Calculations on rhombohedral LaAlO3(10-14) on top of Ga2Se3(010) with r2SCAN+rVV10 yield a work of separation per unit area of 1.29 J m⁻², a minimum interfacial distance of 1.86 Å and a dipole-induced potential shift at the interface of -0.88 eV.
Calculations on a TiW(110) [bcc (110)]/MgAs4(100) Schottky contact with r2SCAN+rVV10 with HSE06 band edges (remark: this method failed a lab check: a barrier's change between two metals on one substrate) yield an E_c − E_F at the interface of 1.00 eV and an E_F − E_v at the interface of 0.40 eV.
Calculations on a-Al0.7Nb0.3O1.8 on a Ga2AsSb substrate with r2SCAN with hybrid band edges (remark: a learned potential made the glass; this method failed its lab check) yield a band offset CBM(insulator) − CBM(semiconductor) of 1.776 eV and a band offset VBM(semiconductor) − VBM(insulator) of 3.812 eV.
Calculations on Pd7Se2(001) on top of LaSe(100) with r2SCAN+rVV10 yield a work of separation per unit area of 2.27 J m⁻², a minimum interfacial distance of 2.43 Å and a contact potential difference Φ(film) − Φ(substrate) of 2.71 eV.
With r2SCAN+rVV10, we obtain for SiO2(101) [P4_12_12] on top of 1L-GaSe (remark: this method missed its lab check) an out-of-plane electronic dielectric constant of the film of 2.25.
In experiments on Au on CdS, the Schottky barrier for electrons is 0.78 eV (n-type, vacuum-cleaved surface, photoelectric). With r2SCAN with HSE06 band edges, we obtain for Au on CdS(000-1) (remark: this method failed a lab check: a barrier's change between two contacts on one III–V crystal; this method failed a lab check: a barrier's change between two nitrides or other such compounds on Si or Ge) an E_c − E_F at the interface of 0.26 eV and an E_F − E_v at the interface of 1.90 eV.
Calculations on body-centered cubic W(110) on top of GaSb(110) with r2SCAN+rVV10 yield a minimum interfacial distance of 2.56 Å and a dipole-induced potential shift at the interface of 1.02 eV.
Calculations on the interface between CrGe and GaN(000-1) with r2SCAN with HSE06 band edges (remark: this method failed its lab check) yield an E_c − E_F at the interface of 0.38 eV and an E_F − E_v at the interface of 2.78 eV.